Relaxed structures from a DFT study of Mo(NH3)P(PF3)4 adsorbed on Mo/N-terminated β-Mo2N(001)

They can include metastable forms and reference structures, such as a clean host or a free molecule. Learned potentials proposed many of the starting structures, and made any amorphous part.

A slab (F12H3Mo109N55P5), relaxed in rev-vdW-DF2 with the first 108 atoms held:
184
Lattice="12.7318 0 0 0 12.7318 0 0 0 30" pbc="T T F"
Mo 2.132 0 6
Mo 6.376 0 6
Mo 10.62 0 6
Mo 2.132 4.244 6
Mo 6.376 4.244 6
Mo 10.62 4.244 6
Mo 2.132 8.488 6
Mo 6.376 8.488 6
Mo 10.62 8.488 6
N 0.01 0 6.094
N 4.254 0 6.094
N 8.498 0 6.094
N 0.01 4.244 6.094
N 4.254 4.244 6.094
N 8.498 4.244 6.094
N 0.01 8.488 6.094
N 4.254 8.488 6.094
N 8.498 8.488 6.094
Mo 0.01 2.122 6.189
Mo 4.254 2.122 6.189
Mo 8.498 2.122 6.189
Mo 0.01 6.366 6.189
Mo 4.254 6.366 6.189
Mo 8.498 6.366 6.189
Mo 0.01 10.61 6.189
Mo 4.254 10.61 6.189
Mo 8.498 10.61 6.189
Mo 2.132 2.122 7.997
Mo 6.376 2.122 7.997
Mo 10.62 2.122 7.997
Mo 2.132 6.366 7.997
Mo 6.376 6.366 7.997
Mo 10.62 6.366 7.997
Mo 2.132 10.61 7.997
Mo 6.376 10.61 7.997
Mo 10.62 10.61 7.997
N 2.132 0 8.091
N 6.376 0 8.091
N 10.62 0 8.091
N 2.132 4.244 8.091
N 6.376 4.244 8.091
N 10.62 4.244 8.091
N 2.132 8.488 8.091
N 6.376 8.488 8.091
N 10.62 8.488 8.091
Mo 0.01 0 8.185
Mo 4.254 0 8.185
Mo 8.498 0 8.185
Mo 0.01 4.244 8.185
Mo 4.254 4.244 8.185
Mo 8.498 4.244 8.185
Mo 0.01 8.488 8.185
Mo 4.254 8.488 8.185
Mo 8.498 8.488 8.185
Mo 0.01 2.122 9.993
Mo 4.254 2.122 9.993
Mo 8.498 2.122 9.993
Mo 0.01 6.366 9.993
Mo 4.254 6.366 9.993
Mo 8.498 6.366 9.993
Mo 0.01 10.61 9.993
Mo 4.254 10.61 9.993
Mo 8.498 10.61 9.993
N 2.132 2.122 10.088
N 6.376 2.122 10.088
N 10.62 2.122 10.088
N 2.132 6.366 10.088
N 6.376 6.366 10.088
N 10.62 6.366 10.088
N 2.132 10.61 10.088
N 6.376 10.61 10.088
N 10.62 10.61 10.088
Mo 2.132 0 10.182
Mo 6.376 0 10.182
Mo 10.62 0 10.182
Mo 2.132 4.244 10.182
Mo 6.376 4.244 10.182
Mo 10.62 4.244 10.182
Mo 2.132 8.488 10.182
Mo 6.376 8.488 10.182
Mo 10.62 8.488 10.182
Mo 0.01 0 11.99
Mo 4.254 0 11.99
Mo 8.498 0 11.99
Mo 0.01 4.244 11.99
Mo 4.254 4.244 11.99
Mo 8.498 4.244 11.99
Mo 0.01 8.488 11.99
Mo 4.254 8.488 11.99
Mo 8.498 8.488 11.99
N 0.01 2.122 12.084
N 4.254 2.122 12.084
N 8.498 2.122 12.084
N 0.01 6.366 12.084
N 4.254 6.366 12.084
N 8.498 6.366 12.084
N 0.01 10.61 12.084
N 4.254 10.61 12.084
N 8.498 10.61 12.084
Mo 2.132 2.122 12.178
Mo 6.376 2.122 12.178
Mo 10.62 2.122 12.178
Mo 2.132 6.366 12.178
Mo 6.376 6.366 12.178
Mo 10.62 6.366 12.178
Mo 2.132 10.61 12.178
Mo 6.376 10.61 12.178
Mo 10.62 10.61 12.178
N 0.015 4.245 14.049
N 4.249 8.492 14.036
N 4.253 12.728 14.037
N 0.016 0.004 14.062
Mo 2.141 4.242 14.148
N 4.258 4.243 14.06
Mo 6.374 4.245 14.148
N 8.498 4.244 14.056
Mo 10.616 4.245 14.137
N 0.013 8.487 14.056
Mo 2.129 8.497 14.136
N 8.499 8.491 14.062
Mo 2.133 12.727 14.126
N 8.502 12.727 14.063
Mo 0.025 2.132 14.242
Mo 0.023 6.359 14.243
Mo 6.36 8.496 14.15
Mo 10.633 8.501 14.158
Mo 0.002 10.609 14.21
Mo 6.359 12.723 14.152
Mo 10.633 12.719 14.163
Mo 4.241 2.109 14.278
Mo 8.51 2.12 14.259
Mo 4.245 6.378 14.275
Mo 8.505 6.369 14.259
Mo 4.317 10.611 14.258
Mo 8.457 10.611 14.25
Mo 2.134 2.12 15.97
Mo 6.394 2.133 15.961
Mo 10.628 2.136 15.961
Mo 0.009 4.253 16.04
Mo 2.127 6.365 15.974
Mo 6.392 6.358 15.962
Mo 10.641 6.354 15.973
Mo 6.423 10.61 15.961
Mo 10.693 10.606 16.042
Mo 8.486 0.019 16.057
Mo 4.242 4.248 16.054
Mo 8.499 4.246 16.053
Mo 4.284 8.513 16.066
Mo 8.49 8.474 16.056
Mo 12.675 8.552 16.081
Mo 2.058 10.613 16.061
Mo 4.285 12.705 16.075
Mo 12.669 12.656 16.074
N 2.145 0.046 16.23
N 2.148 8.44 16.245
N 6.384 0 16.316
N 10.559 0.044 16.311
N 2.126 4.243 16.321
N 6.371 4.245 16.314
N 10.622 4.242 16.307
N 10.56 8.438 16.309
N 6.385 8.49 16.314
P 0.052 10.589 17.497
F 4.253 8.827 18.363
F 4.22 12.421 18.36
F 12.159 0.681 19.01
F 2.445 1.141 19.047
F 2.454 7.477 19.228
H 12.7 8.245 19.383
P 2.914 12.385 19.438
P 3.007 8.964 19.459
Mo 1.448 10.682 19.691
H 11.651 9.338 20.007
N 12.611 8.985 20.092
P 12.469 12.265 20.072
F 10.978 11.731 20.242
F 3.869 0.124 20.623
F 3.989 8.588 20.645
H 12.699 8.547 21.016
F 12.483 0.489 21.328
P 1.936 10.628 21.941
F 3.415 10.552 22.49
F 1.351 9.393 22.784
F 1.443 11.758 22.936

A slab (F12H3Mo109N55P5), relaxed in rev-vdW-DF2 with the first 108 atoms held:
184
Lattice="12.7318 0 0 0 12.7318 0 0 0 30" pbc="T T F"
Mo 2.132 0 6
Mo 6.376 0 6
Mo 10.62 0 6
Mo 2.132 4.244 6
Mo 6.376 4.244 6
Mo 10.62 4.244 6
Mo 2.132 8.488 6
Mo 6.376 8.488 6
Mo 10.62 8.488 6
N 0.01 0 6.094
N 4.254 0 6.094
N 8.498 0 6.094
N 0.01 4.244 6.094
N 4.254 4.244 6.094
N 8.498 4.244 6.094
N 0.01 8.488 6.094
N 4.254 8.488 6.094
N 8.498 8.488 6.094
Mo 0.01 2.122 6.189
Mo 4.254 2.122 6.189
Mo 8.498 2.122 6.189
Mo 0.01 6.366 6.189
Mo 4.254 6.366 6.189
Mo 8.498 6.366 6.189
Mo 0.01 10.61 6.189
Mo 4.254 10.61 6.189
Mo 8.498 10.61 6.189
Mo 2.132 2.122 7.997
Mo 6.376 2.122 7.997
Mo 10.62 2.122 7.997
Mo 2.132 6.366 7.997
Mo 6.376 6.366 7.997
Mo 10.62 6.366 7.997
Mo 2.132 10.61 7.997
Mo 6.376 10.61 7.997
Mo 10.62 10.61 7.997
N 2.132 0 8.091
N 6.376 0 8.091
N 10.62 0 8.091
N 2.132 4.244 8.091
N 6.376 4.244 8.091
N 10.62 4.244 8.091
N 2.132 8.488 8.091
N 6.376 8.488 8.091
N 10.62 8.488 8.091
Mo 0.01 0 8.185
Mo 4.254 0 8.185
Mo 8.498 0 8.185
Mo 0.01 4.244 8.185
Mo 4.254 4.244 8.185
Mo 8.498 4.244 8.185
Mo 0.01 8.488 8.185
Mo 4.254 8.488 8.185
Mo 8.498 8.488 8.185
Mo 0.01 2.122 9.993
Mo 4.254 2.122 9.993
Mo 8.498 2.122 9.993
Mo 0.01 6.366 9.993
Mo 4.254 6.366 9.993
Mo 8.498 6.366 9.993
Mo 0.01 10.61 9.993
Mo 4.254 10.61 9.993
Mo 8.498 10.61 9.993
N 2.132 2.122 10.088
N 6.376 2.122 10.088
N 10.62 2.122 10.088
N 2.132 6.366 10.088
N 6.376 6.366 10.088
N 10.62 6.366 10.088
N 2.132 10.61 10.088
N 6.376 10.61 10.088
N 10.62 10.61 10.088
Mo 2.132 0 10.182
Mo 6.376 0 10.182
Mo 10.62 0 10.182
Mo 2.132 4.244 10.182
Mo 6.376 4.244 10.182
Mo 10.62 4.244 10.182
Mo 2.132 8.488 10.182
Mo 6.376 8.488 10.182
Mo 10.62 8.488 10.182
Mo 0.01 0 11.99
Mo 4.254 0 11.99
Mo 8.498 0 11.99
Mo 0.01 4.244 11.99
Mo 4.254 4.244 11.99
Mo 8.498 4.244 11.99
Mo 0.01 8.488 11.99
Mo 4.254 8.488 11.99
Mo 8.498 8.488 11.99
N 0.01 2.122 12.084
N 4.254 2.122 12.084
N 8.498 2.122 12.084
N 0.01 6.366 12.084
N 4.254 6.366 12.084
N 8.498 6.366 12.084
N 0.01 10.61 12.084
N 4.254 10.61 12.084
N 8.498 10.61 12.084
Mo 2.132 2.122 12.178
Mo 6.376 2.122 12.178
Mo 10.62 2.122 12.178
Mo 2.132 6.366 12.178
Mo 6.376 6.366 12.178
Mo 10.62 6.366 12.178
Mo 2.132 10.61 12.178
Mo 6.376 10.61 12.178
Mo 10.62 10.61 12.178
N 8.493 0.002 14.05
N 4.256 4.251 14.031
N 4.253 8.48 14.033
N 0.01 0.002 14.056
Mo 2.134 0.002 14.146
Mo 10.624 0 14.138
N 0.008 4.25 14.064
N 8.493 4.243 14.058
Mo 6.378 4.256 14.129
N 0.007 8.483 14.066
Mo 6.374 8.481 14.103
N 8.492 8.493 14.056
N 4.251 12.73 14.06
Mo 8.488 2.119 14.245
Mo 2.149 4.256 14.154
Mo 10.604 4.258 14.166
Mo 8.512 6.364 14.21
Mo 2.149 8.474 14.158
Mo 10.604 8.473 14.163
Mo 8.485 10.621 14.242
Mo 6.368 12.72 14.151
Mo 0 2.127 14.26
Mo 4.263 2.133 14.272
Mo 0.05 6.368 14.255
Mo 4.187 6.368 14.26
Mo 4.267 10.602 14.275
Mo 12.728 10.61 14.259
Mo 8.504 0.016 16.04
Mo 2.116 2.113 15.959
Mo 6.388 2.114 15.967
Mo 10.6 2.112 15.974
Mo 2.099 6.364 15.971
Mo 10.547 6.36 16.041
Mo 2.11 10.626 15.954
Mo 6.382 10.597 15.976
Mo 10.609 10.622 15.962
Mo 0.006 0.008 16.053
Mo 4.265 0.014 16.052
Mo 0.02 4.231 16.058
Mo 4.236 4.255 16.068
Mo 8.559 4.314 16.09
Mo 6.428 6.371 16.077
Mo 8.581 8.408 16.067
Mo 0.022 8.512 16.059
Mo 4.208 8.492 16.067
N 6.366 4.187 16.234
N 6.362 8.521 16.186
N 2.136 0.002 16.315
N 2.129 4.244 16.315
N 10.679 4.196 16.316
N 2.119 8.49 16.325
N 10.682 8.529 16.314
N 6.384 12.727 16.32
N 10.619 12.73 16.309
P 8.434 6.362 17.508
F 4.386 4.208 18.323
F 4.353 8.725 18.35
F 6.389 9.985 18.589
H 7.851 4.019 19.21
F 9.39 8.993 19.161
F 3.447 6.175 19.293
P 5.77 8.621 19.257
P 4.854 5.453 19.368
Mo 6.851 6.678 19.588
N 7.906 4.641 20.03
P 8.801 7.883 20.134
H 8.907 4.782 20.201
F 10.147 7.068 20.374
F 5.097 9.43 20.454
F 4.523 4.488 20.6
H 7.525 4.14 20.84
F 8.879 8.772 21.438
P 6.193 6.757 21.789
F 4.665 6.896 22.187
F 6.52 5.485 22.705
F 6.728 7.845 22.805

A slab (F12H3Mo109N55P5), relaxed in rev-vdW-DF2 with the first 108 atoms held:
184
Lattice="12.7318 0 0 0 12.7318 0 0 0 30" pbc="T T F"
Mo 2.132 0 6
Mo 6.376 0 6
Mo 10.62 0 6
Mo 2.132 4.244 6
Mo 6.376 4.244 6
Mo 10.62 4.244 6
Mo 2.132 8.488 6
Mo 6.376 8.488 6
Mo 10.62 8.488 6
N 0.01 0 6.094
N 4.254 0 6.094
N 8.498 0 6.094
N 0.01 4.244 6.094
N 4.254 4.244 6.094
N 8.498 4.244 6.094
N 0.01 8.488 6.094
N 4.254 8.488 6.094
N 8.498 8.488 6.094
Mo 0.01 2.122 6.189
Mo 4.254 2.122 6.189
Mo 8.498 2.122 6.189
Mo 0.01 6.366 6.189
Mo 4.254 6.366 6.189
Mo 8.498 6.366 6.189
Mo 0.01 10.61 6.189
Mo 4.254 10.61 6.189
Mo 8.498 10.61 6.189
Mo 2.132 2.122 7.997
Mo 6.376 2.122 7.997
Mo 10.62 2.122 7.997
Mo 2.132 6.366 7.997
Mo 6.376 6.366 7.997
Mo 10.62 6.366 7.997
Mo 2.132 10.61 7.997
Mo 6.376 10.61 7.997
Mo 10.62 10.61 7.997
N 2.132 0 8.091
N 6.376 0 8.091
N 10.62 0 8.091
N 2.132 4.244 8.091
N 6.376 4.244 8.091
N 10.62 4.244 8.091
N 2.132 8.488 8.091
N 6.376 8.488 8.091
N 10.62 8.488 8.091
Mo 0.01 0 8.185
Mo 4.254 0 8.185
Mo 8.498 0 8.185
Mo 0.01 4.244 8.185
Mo 4.254 4.244 8.185
Mo 8.498 4.244 8.185
Mo 0.01 8.488 8.185
Mo 4.254 8.488 8.185
Mo 8.498 8.488 8.185
Mo 0.01 2.122 9.993
Mo 4.254 2.122 9.993
Mo 8.498 2.122 9.993
Mo 0.01 6.366 9.993
Mo 4.254 6.366 9.993
Mo 8.498 6.366 9.993
Mo 0.01 10.61 9.993
Mo 4.254 10.61 9.993
Mo 8.498 10.61 9.993
N 2.132 2.122 10.088
N 6.376 2.122 10.088
N 10.62 2.122 10.088
N 2.132 6.366 10.088
N 6.376 6.366 10.088
N 10.62 6.366 10.088
N 2.132 10.61 10.088
N 6.376 10.61 10.088
N 10.62 10.61 10.088
Mo 2.132 0 10.182
Mo 6.376 0 10.182
Mo 10.62 0 10.182
Mo 2.132 4.244 10.182
Mo 6.376 4.244 10.182
Mo 10.62 4.244 10.182
Mo 2.132 8.488 10.182
Mo 6.376 8.488 10.182
Mo 10.62 8.488 10.182
Mo 0.01 0 11.99
Mo 4.254 0 11.99
Mo 8.498 0 11.99
Mo 0.01 4.244 11.99
Mo 4.254 4.244 11.99
Mo 8.498 4.244 11.99
Mo 0.01 8.488 11.99
Mo 4.254 8.488 11.99
Mo 8.498 8.488 11.99
N 0.01 2.122 12.084
N 4.254 2.122 12.084
N 8.498 2.122 12.084
N 0.01 6.366 12.084
N 4.254 6.366 12.084
N 8.498 6.366 12.084
N 0.01 10.61 12.084
N 4.254 10.61 12.084
N 8.498 10.61 12.084
Mo 2.132 2.122 12.178
Mo 6.376 2.122 12.178
Mo 10.62 2.122 12.178
Mo 2.132 6.366 12.178
Mo 6.376 6.366 12.178
Mo 10.62 6.366 12.178
Mo 2.132 10.61 12.178
Mo 6.376 10.61 12.178
Mo 10.62 10.61 12.178
N 0.01 4.245 14.044
N 4.254 12.724 14.049
N 0.007 0.003 14.055
N 8.497 0.002 14.059
Mo 10.619 0.008 14.144
Mo 2.144 4.247 14.099
N 4.255 4.23 14.056
N 8.495 4.245 14.059
N 0.009 8.485 14.055
Mo 2.142 8.499 14.132
N 4.253 8.49 14.052
Mo 6.362 8.485 14.149
N 8.495 8.485 14.057
Mo 2.128 12.73 14.143
Mo 6.381 0.01 14.152
Mo 4.26 2.102 14.247
Mo 6.356 4.247 14.165
Mo 10.633 4.256 14.158
Mo 4.27 6.356 14.223
Mo 8.547 6.366 14.245
Mo 12.676 6.362 14.242
Mo 10.621 8.476 14.151
Mo 0.017 2.125 14.267
Mo 8.49 2.124 14.267
Mo 0.025 10.604 14.262
Mo 4.253 10.605 14.259
Mo 8.479 10.605 14.263
Mo 2.126 2.122 15.946
Mo 6.365 2.131 15.987
Mo 10.61 2.117 15.956
Mo 2.216 6.379 15.994
Mo 6.284 6.381 16.023
Mo 10.61 6.374 15.973
Mo 2.126 10.61 15.975
Mo 6.371 10.616 15.976
Mo 10.617 10.611 15.959
Mo 0.006 12.699 16.047
Mo 4.255 12.711 16.039
Mo 8.534 4.249 16.05
Mo 4.295 4.31 16.117
Mo 12.712 4.268 16.06
Mo 4.265 8.395 16.092
Mo 8.521 8.49 16.053
Mo 12.723 8.474 16.054
Mo 8.509 12.704 16.054
N 2.107 4.223 16.192
N 6.378 -0.001 16.305
N 10.624 0 16.318
N 6.446 4.236 16.285
N 10.62 4.248 16.346
N 2.103 8.532 16.263
N 6.415 8.53 16.285
N 10.622 8.487 16.335
N 2.134 12.729 16.3
P 4.199 6.297 17.54
F 1.784 2.212 18.308
F 6.331 2.317 18.321
F 0.518 4.258 18.518
F 4.279 1.275 18.933
F 7.176 5.749 19.055
P 1.883 3.595 19.186
P 5.01 2.66 19.3
H 2.131 6.86 19.443
Mo 3.921 4.645 19.587
P 5.985 5.666 20.104
N 2.776 6.599 20.2
H 3.421 7.389 20.305
F 1.054 2.979 20.393
F 5.963 7.206 20.51
F 5.796 2.063 20.558
H 2.239 6.519 21.069
F 6.868 5.146 21.303
P 3.645 4.004 21.777
F 3.2 2.537 22.173
F 2.538 4.785 22.637
F 4.801 4.128 22.852

A slab (F12H3Mo109N55P5), relaxed in rev-vdW-DF2 with the first 108 atoms held:
184
Lattice="12.7318 0 0 0 12.7318 0 0 0 30" pbc="T T F"
Mo 2.132 0 6
Mo 6.376 0 6
Mo 10.62 0 6
Mo 2.132 4.244 6
Mo 6.376 4.244 6
Mo 10.62 4.244 6
Mo 2.132 8.488 6
Mo 6.376 8.488 6
Mo 10.62 8.488 6
N 0.01 0 6.094
N 4.254 0 6.094
N 8.498 0 6.094
N 0.01 4.244 6.094
N 4.254 4.244 6.094
N 8.498 4.244 6.094
N 0.01 8.488 6.094
N 4.254 8.488 6.094
N 8.498 8.488 6.094
Mo 0.01 2.122 6.189
Mo 4.254 2.122 6.189
Mo 8.498 2.122 6.189
Mo 0.01 6.366 6.189
Mo 4.254 6.366 6.189
Mo 8.498 6.366 6.189
Mo 0.01 10.61 6.189
Mo 4.254 10.61 6.189
Mo 8.498 10.61 6.189
Mo 2.132 2.122 7.997
Mo 6.376 2.122 7.997
Mo 10.62 2.122 7.997
Mo 2.132 6.366 7.997
Mo 6.376 6.366 7.997
Mo 10.62 6.366 7.997
Mo 2.132 10.61 7.997
Mo 6.376 10.61 7.997
Mo 10.62 10.61 7.997
N 2.132 0 8.091
N 6.376 0 8.091
N 10.62 0 8.091
N 2.132 4.244 8.091
N 6.376 4.244 8.091
N 10.62 4.244 8.091
N 2.132 8.488 8.091
N 6.376 8.488 8.091
N 10.62 8.488 8.091
Mo 0.01 0 8.185
Mo 4.254 0 8.185
Mo 8.498 0 8.185
Mo 0.01 4.244 8.185
Mo 4.254 4.244 8.185
Mo 8.498 4.244 8.185
Mo 0.01 8.488 8.185
Mo 4.254 8.488 8.185
Mo 8.498 8.488 8.185
Mo 0.01 2.122 9.993
Mo 4.254 2.122 9.993
Mo 8.498 2.122 9.993
Mo 0.01 6.366 9.993
Mo 4.254 6.366 9.993
Mo 8.498 6.366 9.993
Mo 0.01 10.61 9.993
Mo 4.254 10.61 9.993
Mo 8.498 10.61 9.993
N 2.132 2.122 10.088
N 6.376 2.122 10.088
N 10.62 2.122 10.088
N 2.132 6.366 10.088
N 6.376 6.366 10.088
N 10.62 6.366 10.088
N 2.132 10.61 10.088
N 6.376 10.61 10.088
N 10.62 10.61 10.088
Mo 2.132 0 10.182
Mo 6.376 0 10.182
Mo 10.62 0 10.182
Mo 2.132 4.244 10.182
Mo 6.376 4.244 10.182
Mo 10.62 4.244 10.182
Mo 2.132 8.488 10.182
Mo 6.376 8.488 10.182
Mo 10.62 8.488 10.182
Mo 0.01 0 11.99
Mo 4.254 0 11.99
Mo 8.498 0 11.99
Mo 0.01 4.244 11.99
Mo 4.254 4.244 11.99
Mo 8.498 4.244 11.99
Mo 0.01 8.488 11.99
Mo 4.254 8.488 11.99
Mo 8.498 8.488 11.99
N 0.01 2.122 12.084
N 4.254 2.122 12.084
N 8.498 2.122 12.084
N 0.01 6.366 12.084
N 4.254 6.366 12.084
N 8.498 6.366 12.084
N 0.01 10.61 12.084
N 4.254 10.61 12.084
N 8.498 10.61 12.084
Mo 2.132 2.122 12.178
Mo 6.376 2.122 12.178
Mo 10.62 2.122 12.178
Mo 2.132 6.366 12.178
Mo 6.376 6.366 12.178
Mo 10.62 6.366 12.178
Mo 2.132 10.61 12.178
Mo 6.376 10.61 12.178
Mo 10.62 10.61 12.178
N 0.014 4.242 14.049
N 4.248 8.489 14.024
N 0.015 0 14.052
N 4.256 4.245 14.06
Mo 6.374 4.243 14.146
N 8.498 4.245 14.057
Mo 10.616 4.246 14.141
N 0.011 8.481 14.059
Mo 2.131 8.502 14.108
Mo 6.358 8.499 14.142
N 8.499 8.493 14.061
N 4.244 12.724 14.063
N 8.496 12.73 14.057
Mo 10.632 12.723 14.134
Mo 0.02 2.126 14.247
Mo 2.14 4.249 14.153
Mo 0.017 6.351 14.248
Mo 10.636 8.492 14.16
Mo 8.445 10.61 14.243
Mo 12.729 10.611 14.211
Mo 2.118 12.717 14.179
Mo 6.372 12.722 14.155
Mo 4.237 2.115 14.271
Mo 8.507 2.12 14.259
Mo 4.239 6.374 14.277
Mo 8.509 6.367 14.26
Mo 4.304 10.607 14.255
Mo 2.135 2.129 15.991
Mo 6.376 2.128 15.965
Mo 10.631 2.126 15.97
Mo 0.004 4.221 16.039
Mo 2.113 6.38 15.992
Mo 6.393 6.353 15.954
Mo 10.627 6.352 15.966
Mo 6.405 10.618 15.961
Mo 10.686 10.626 16.017
Mo 4.283 0.004 16.061
Mo 8.474 0.013 16.053
Mo 4.249 4.231 16.055
Mo 8.505 4.236 16.054
Mo 4.31 8.508 16.057
Mo 8.495 8.474 16.053
Mo 12.672 8.569 16.08
Mo 2.068 10.579 16.109
Mo 12.723 12.673 16.083
N 2.159 8.449 16.192
N 2.17 0.047 16.32
N 6.377 -0.001 16.34
N 10.57 0.051 16.269
N 2.126 4.244 16.315
N 6.376 4.243 16.312
N 10.624 4.242 16.315
N 10.565 8.443 16.308
N 6.4 8.491 16.304
P 12.719 10.621 17.469
F 4.326 8.623 18.313
F 2.037 6.673 18.425
H 1.731 12.591 18.717
F 4.564 10.996 18.934
P 3.571 9.775 19.264
F 12.596 6.784 19.42
F 10.618 9.137 19.382
P 1.219 7.626 19.527
Mo 1.276 9.907 19.559
N 1.4 12.248 19.631
H 0.478 12.675 19.77
P 11.733 9.848 20.245
H 2.025 12.63 20.35
F 4.436 9.281 20.513
F 10.98 11.226 20.493
F 1.818 6.795 20.744
F 11.355 9.152 21.61
P 1.828 10.048 21.802
F 2.818 11.24 22.204
F 2.545 8.909 22.619
F 0.721 10.399 22.884
